First-principles data

MACE-MPA-0 (machine-learned potential) gives lithium tellurite [No. 150] (remark: without LO-TO splitting) a highest phonon wavenumber at q = 0 (without LO–TO splitting) of 724 1/cm.
HSE06 hybrid DFT predicts that the Nb-Pt compound NbPt [No. 123] (remark: without LO-TO splitting) has a highest phonon wavenumber at q = 0 (without LO–TO splitting) of 192 1/cm.